Compound; Space group; Case; Functional; Cell volume per atom [A^3/atom]
tetragonal Rb2MgGeTe4; I-42m; +0.8% biaxial strain in the (100) plane; r2SCAN; 36.3
tetragonal RuNi2Ga3; P4/mmm; -; HISS; 12.3
rhombohedral ScAlPAs; R3m; +1% biaxial strain in the (11-20) plane; LDA; 23.7
trigonal InGa3Te2S2; P3m1; at 6 GPa; vdW-DF3-opt1; 23.3
tetragonal Sr3Sc2O5S; P4/mmm; -; PBEsol; 15.9
trigonal Cd2OS; P3m1; at 0.5 GPa; HSE06; 20.4
OsSb4; C2221; -; TPSS; 25.8
hexagonal Ca3Mg; P63/mmc; -; PET-OMAD-S (machine-learned potential); 35.0
orthorhombic Mg3Y6Al2In; Immm; -; PBEsol; 24.6
tetragonal Au2InSnBiSb; P-4m2; -; r2SCAN; 26.1
GaAlNP; R3m; at 6 GPa; WC; 14.7
rhombohedral ZnAlAsS; R3m; +1% biaxial strain in the (10-10) plane; PBEsol; 21.3
VTi2SiC4; P3m1; -; r2SCAN; 11.9
Mg3ZnCd; Imm2; at 2 GPa; rMS-RPBEl; 20.5
tetragonal CaSn2Sb; P4/mmm; -; PBEsol; 26.1
CaMgPH; R-3m; +1% biaxial strain in the (11-20) plane; HSE06; 18.8